DFT results

crystal; space group; theory; result
CoNiCuPd; Pmm2; DFT (PBE); "density 9.649 g/cm³; avg. NN distance r_NN 2.510 Å; lattice constant a 2.641 Å; b 3.538 Å; unit-cell parameter c 10.59 Å; average distance between Cu and its 12 nearest neighbours 2.603 Å"
K5NaSb2O8; P2; DFT (PBEsol); "density 3.839 g/cm³; avg. NN distance r_NN 2.208 Å; lattice constant a 5.651 Å; b 7.426 Å; unit-cell parameter c 6.303 Å; angle β between the conventional lattice vectors a and c 105.3 degrees"
TiIn; Imma; DFT (PBEsol); "density 7.186 g/cm³; avg. NN distance r_NN 2.828 Å; lattice constant a 3.261 Å; b 4.752 Å; unit-cell parameter c 9.702 Å; average distance between Ti and its 12 nearest neighbours 3.021 Å"
Cs2PbSnI4Br2; Pmmm; DFT (PBEsol); "density 4.666 g/cm³; avg. NN distance r_NN 3.265 Å; lattice constant a 5.992 Å; b 6.029 Å; unit-cell parameter c 12.40 Å; average distance between Br and its 2 nearest neighbours 3.005 Å"
Hg2AlIn3Se8; C2; DFT (PBEsol); "density 6.075 g/cm³; avg. NN distance r_NN 2.543 Å; lattice constant a 8.177 Å; b 11.47 Å; unit-cell parameter c 8.184 Å; angle β between the conventional lattice vectors a and c 90.06 degrees"
Ge4SeS3; Pm; rev-vdW-DF2; "density 4.493 g/cm³; avg. NN distance r_NN 2.472 Å; lattice constant a 4.322 Å; b 3.737 Å; unit-cell parameter c 10.66 Å; angle β between the conventional lattice vectors a and c 90.19 degrees"
Mo3WSe2Te6; Pmm2; rev-vdW-DF2; "density 7.970 g/cm³; avg. NN distance r_NN 2.668 Å; lattice constant a 3.478 Å; b 13.89 Å; unit-cell parameter c 6.019 Å; average distance between Mo and its 6 nearest neighbours 2.673 Å"
Ga4ScAlN6; Cm; DFT (PBE); "density 5.004 g/cm³; avg. NN distance r_NN 1.956 Å; lattice constant a 11.90 Å; b 3.251 Å; unit-cell parameter c 7.705 Å; angle β between the conventional lattice vectors a and c 104.5 degrees"
Au8Pd4InBi3; I4/mmm; DFT (PBEsol); "density 15.46 g/cm³; avg. NN distance r_NN 2.837 Å; lattice constant a 8.138 Å; unit-cell parameter c 8.898 Å; average distance between In and its 12 nearest neighbours 2.911 Å; average distance between Bi and its 12 nearest neighbours 2.989 Å"
HfNbN2; P4/mmm; DFT (PBEsol); "density 11.37 g/cm³; avg. NN distance r_NN 2.218 Å; average distance between Hf and its 6 nearest neighbours 2.220 Å; average distance between Nb and its 6 nearest neighbours 2.220 Å"
Sn4As3P; Pm-3m; DFT (PBEsol); "density 6.665 g/cm³; avg. NN distance r_NN 2.834 Å; lattice constant a 5.667 Å; average distance between P and its 6 nearest neighbours 2.834 Å; average distance between As and its 6 nearest neighbours 2.834 Å"
HfTiZr2O8; P-1; DFT (PBEsol); "density 6.182 g/cm³; avg. NN distance r_NN 2.010 Å; lattice constant a 4.790 Å; b 5.713 Å; unit-cell parameter c 5.714 Å; average distance between Hf and its 6 nearest neighbours 2.070 Å"